Calculated properties

According to r2SCAN, BiPdSe [P213] has an interband imaginary permittivity ε″ at 3 eV of 18 and an interband imaginary permittivity ε″ at 5 eV of 5.3.

At the r2SCAN level, TiNbVZn [P4mm] shows an interband imaginary permittivity ε″ at 0.5 eV of 88, an interband imaginary permittivity ε″ at 0.75 eV of 58, an interband imaginary permittivity ε″ at 1 eV of 39, an interband imaginary permittivity ε″ at 1.25 eV of 29, an interband imaginary permittivity ε″ at 1.5 eV of 27 and an interband imaginary permittivity ε″ at 2 eV of 22.

At the r2SCAN+rVV10 level, In3Se [R-3m] shows an interband imaginary permittivity ε″ at 0.5 eV of 36, an interband imaginary permittivity ε″ at 0.75 eV of 29, an interband imaginary permittivity ε″ at 1 eV of 34, an interband imaginary permittivity ε″ at 1.25 eV of 33, an interband imaginary permittivity ε″ at 1.5 eV of 32 and an interband imaginary permittivity ε″ at 2 eV of 25.

At the r2SCAN level, Ta4NiAs [I422] shows an interband imaginary permittivity ε″ at 0.5 eV of 33, an interband imaginary permittivity ε″ at 0.75 eV of 50, an interband imaginary permittivity ε″ at 1 eV of 39, an interband imaginary permittivity ε″ at 1.25 eV of 37, an interband imaginary permittivity ε″ at 1.5 eV of 28 and an interband imaginary permittivity ε″ at 2 eV of 19.